r²SCAN run on cubic elemental rhodium (Rh) (#225), F interstitial defect (F(i)), energetically favored site, fluorine surrounded by 4 Rh, supplied by HF decomposition giving off H2 (remark: not checked against measurements) finished: solution energy (without zero-point energy) = 5.18 eV, solution energy (with zero-point energy) = 5.15 eV
harmonic transition-state theory on RPBE//rev-vdW-DF2 run on Si2H6* dissociation to SiH3SiH2* + H* on F/Mo(110) with 7.1 F atoms/nm², slab cell with a surface area of 1.12 nm² (remark: the layer rearranges into a higher form than its reference, and a lower one may exist; an adsorbate has partly split; the barrier may be far too high, as the path may not begin at the reactant's lowest pose) finished: log10 of the backward rate constant in s⁻¹ (300 °C, per site at unit coverages) = 0.0
PBEsol ΔSCF on r²SCAN geometries run on 2H-WS2 (P63/mmc), interstitial H, 2H polytype, at the measured lattice, charge -1, atom: S with 1 H at 1.47 Å and 3 W at 2.42 to 2.71 Å, 1.5 Å from the defect (remark: such values missed their lab check, which had only other elements) finished: core-level S 2p binding-energy shift (relative to the perfect crystal) = -0.16 eV
r²SCAN ΔSCF run on amorphous In-Ga-Zn oxide (In:Ga:Zn = 2:1:1), O atom (neighbours Zn at 1.91 Å (which has 3 O), Zn at 1.97 Å (4 O), In at 2.15 Å (5 O), Zn at 2.19 Å (5 O)), defect-free, quenched sample 7 (remark: not checked against measurements; a learned potential made the glass) finished: core-level O 1s binding-energy shift (relative to its element's mean in the defect-free film) = 0.19 eV
r²SCAN+rVV10 run on SiH3(NMe2) adsorbed on bare α-MoO3(010), molecular adsorption, coverage 0.77 nm⁻² (remark: not checked against measurements; the gap nearly closes, so it's sensitive to the cell and method; at best metastable, as a reacted form is lower in r2SCAN+rVV10) finished: adsorption energy (negative if bound) = -0.52 eV
r²SCAN with semicore states run on amorphous phase of In-Ga-Zn-O with 1:3:6 cation stoichiometry, Zn atom (bonded to 6 O at 2.00 to 2.48 Å), quenched, defect-free, sample ID 4 (remark: such values missed their lab check; a learned potential made the glass) finished: quadrupole coupling C_Q of ⁶⁷Zn = -18.6 MHz
r²SCAN run on m-hafnium(IV) oxide, N–S defect pair (N(O)–S(O)), charge -1, on the O site with 3 Hf at 2.04 to 2.14 Å and the O site with 4 Hf at 2.14 to 2.25 Å, atom: N with 4 Hf at 2.11 to 2.19 Å and 4 O at 2.55 to 2.71 Å, part of the defect finished: Bader charge of N (ground state) = -1.69 e
HSE06 on r²SCAN geometries run on amorphous Ga-Zn oxide (Ga:Zn = 5:1), Zn atom (bonded to 4 O; to 5 O without the defect; 2.31 Å from the defect) at an O vacancy holding one H (charge +1; as H on metal; the missing O was bonded to 2 Ga and 2 Zn; nearest metals Ga at 1.9 Å, Zn at 2.0 Å, Zn at 2.3 Å, Ga at 2.4 Å and Ga at 3.2 Å) (remark: such values missed their lab check; a learned potential made the glass) finished: quadrupole coupling C_Q of ⁶⁷Zn = 14.1 MHz